Calculated properties

With HSE06, we obtain for the (11-20) surface plane of rhombohedral Al3 In2 P4 Sb1 (#160) (6.1 Å film) a calculated min. direct gap of 0.840 eV.
With r2SCAN+SOC, we obtain for the (001) surface plane of cubic In1 S4 Se4 Ta4 (#216) (15.6 Å film) a work function of 4.80 eV.
Calculations on the (10-11) surface plane of AlB2-type terbium diboride (9.0 Å film) with PBEsol yield a net magnetization of 2.04 μ_B/atom.
Calculations on monoclinic Sr3MgIn2 intermetallic (#10) with HSE06 yield an atomic volume of 34.7 Å³ per atom.
Calculations on a neutral Zr-site vacancy in tetragonal ZrMnRh2 intermetallic (#123) (32-atom cell, from the pure elements) with r2SCAN+rVV10 (remark: not the ground state; doubtful: it includes the strain energy of another functional's geometry) yield a defect formation energy of 4.13 eV.
Calculations on the (0001) surface plane of hexagonal TaZn3 intermetallic (#194) (11.1 Å film) with optB86b-vdW (remark: doubtful: it includes the strain energy of another functional's geometry) yield a surface energy γ of 2.00 J/m².
Calculations on monoclinic As2 Ba1 Ge1 Sr1 (#4) with HSEsol yield a strong-absorption onset (α = 10 μm⁻¹) of 1.572 eV, a reflectance R at λ = 589 nm of 34.85 %, a RI at 589 nm of 3.614, an Im(ñ) at 589 nm of 0.949, a RI at 193 nm of 1.534 and an Im(ñ) at 193 nm of 1.993.
Calculations on a neutral S antisite on the Pb site (site 4 of 4) in tetragonal lead tin sulfide (Pb7SnS8) (#123) (32-atom cell) with r2SCAN (remark: doubtful: the moment doesn't fit the electron count, so bands are partly filled on this k-mesh) yield a calculated gap between the highest occupied and lowest unoccupied levels of 0.000 eV.
With r2SCAN, we obtain for a neutral Au antisite on the Sb site in orthorhombic rubidium potassium gold antimonide (RbKAuSb) (#40) (32-atom cell) a calculated maximum bandgap in the neighbourhood of the Fermi energy of 0.636 eV and a calculated gap between the highest occupied and lowest unoccupied levels of 0.636 eV.
With r2SCAN, we obtain for the (100) surface plane of tetragonal Zr2Zn3 intermetallic (#127) (12.9 Å film) a surface energy γ of 1.88 J/m².
Calculations on substitutional Ir on the Zr site in zircon (ZrSiO4) (1 in 6) with PBEsol yield a lattice parameter a of 6.607 angstrom, a lattice parameter c of 5.989 angstrom, an average distance from the dopant site to its 8 nearest neighbors of 2.208 angstrom and a relative change in volume per atom of -0.283 %.
With SevenNet-l3i5 (machine-learned potential), we obtain for hexagonal Co2Sn3 intermetallic (#194) an E_f of -0.05 eV/atom.
With PBEsol+DMFT, we obtain for a neutral Ge antisite on the Ti site in half-Heusler TiPdGe (24-atom cell) a largest persistent d-electron local moment in the paramagnet of 0.102 Bohr magnetons and a largest unscreened (instantaneous) d-shell local moment of 1.617 Bohr magnetons.
With PBEsol, we obtain for tetragonal Pd5Au2Cu intermetallic (#139) a density of states within about 0.4 eV of the Fermi energy of 1.101 states/eV per atom.
Calculations on substitutional Si on the In site in orthorhombic magnesium indium gallium oxide (MgInGaO4) (#74) (1 in 4) with HSE06 yield a calculated maximum bandgap in the neighbourhood of the Fermi energy of 3.359 eV and a calculated gap between the highest occupied and lowest unoccupied levels of 0.000 eV.
Calculations on the (11-20) surface plane of rhombohedral magnesium cadmium mercury telluride (MgCd2HgTe4) (#160) (6.9 Å film) with HSE06 yield a mean distance to the closest neighbouring atom of 2.774 angstrom, a z_max − z_min of the slab's atomic positions of 5.032 angstrom and a minimum nearest-neighbour distance of 2.732 angstrom.
With PBEsol, we obtain for the (110) surface plane of tetragonal FeCo2Ni2 intermetallic (#107) (7.0 Å film) a work function of 4.80 eV.
Calculations on tetragonal vanadium tungsten germanide (VWGe4) (#123) with rev-vdW-DF2 yield a density of states within about 0.2 eV of the Fermi energy of 0.377 states/eV per atom.
With PET-OMat-S (machine-learned potential), we obtain for LaIr2Al3 (Cmcm) an E_f of -0.84 eV/atom.
Calculations on the (100) surface plane of tetragonal lanthanum gold silver germanide (LaAuAgGe2) (#119) (4.4 Å film) with r2SCAN+SOC (remark: doubtful: it includes the strain energy of another functional's geometry) yield a surface energy γ of 1.07 J/m².
With SCAN0, we obtain for substitutional As on the Sb site in triclinic Ga4 P3 Sb1 (#1) (1 in 4) a calculated maximum bandgap in the neighbourhood of the Fermi energy of 2.047 eV and a calculated gap between the highest occupied and lowest unoccupied levels of 2.047 eV.
With LDA, we obtain for hexagonal C3 Hf2 Si1 W2 (#194) a density of states within about 0.4 eV of the Fermi energy of 0.358 states/eV per atom.
With HSE03+SOC, we obtain for the (100) surface plane of orthorhombic ScTaCo2Bi2 intermetallic (#31) (8.6 Å film) an electron affinity (EA) of 3.79 eV.
Calculations on the (110) surface plane of orthorhombic Cd2 O1 S1 (#36) (3.5 Å film) with HSE06 yield an electron affinity (EA) of 3.57 eV.